First-principles data

Mn₂IrFe (space group Fm3̄m, No. 225), neutral Ir-on-Mn antisite defect, 32 atoms per supercell, pure elements as reference by LAK (remark: doubtful: it includes the strain energy of another functional's geometry) → E_f -0.50 eV
Sb₄Se₃Te₃ (space group P1̄, No. 2), neutral Sb vacancy (site 2 of 2), 30 atoms per supercell, pure elements as reference by DFT-PBEsol → E_f 1.50 eV
disodium selenate (space group Fddd, No. 70), neutral Se vacancy, 28 atoms per supercell, pure elements as reference by DFT-PBEsol (remark: doubtful: it includes the strain energy of another functional's geometry) → E_f 10.82 eV
Bi₂SO₅ (space group Aem2, No. 39), neutral H interstitial defect, 32 atoms per supercell, pure elements as reference by vdW-DF-cx (remark: doubtful: it includes the strain energy of another functional's geometry) → E_f 2.20 eV
CdPbSeTe (space group R3m, No. 160), neutral Te vacancy, 28 atoms per supercell, pure elements as reference by DFT (LDA) → E_f 1.67 eV
HfZr2TiO8 (space group I-4), neutral Hf-on-Zr antisite (4-fold site), 24-atom cell, from the pure elements by DFT-PBEsol (remark: doubtful) → E_f -0.30 eV
Ta₂ZrHfO₈ (space group Pm, No. 6), neutral Ta vacancy (site 1 of 2), 24 atoms per supercell, pure elements as reference by DFT-PBEsol → E_f 2.57 eV
HfTiGe2O8 (space group Immm), neutral O vacancy (next to 2 Ge and 1 Ti), 36-atom cell, from the pure elements by SevenNet-l3i5 (machine-learned potential) → E_f 3.91 eV
AlGa₃N₄ (space group P4̄3m, No. 215), neutral Ga vacancy, 32 atoms per supercell, pure elements as reference by PET-OMat-S (machine-learned potential) → E_f 7.24 eV
A15 Nb3Ge (space group Pm-3n), neutral Ge vacancy, 32-atom cell, Nb-rich by DFT-PBEsol → E_f 3.34 eV
6H-zinc monosulfide, neutral S self-interstitial, Zn-rich limit, 36-atom supercell by PET-MAD-S 1.6 (machine-learned potential) → E_f 4.37 eV
MoGeSi (space group Pnma), neutral Ge-on-Mo antisite, 24-atom cell, from the pure elements by SevenNet-0 (machine-learned potential) (remark: doubtful: it relaxed to a cell whose proportions differ from the given one's by over 8%) → E_f 2.06 eV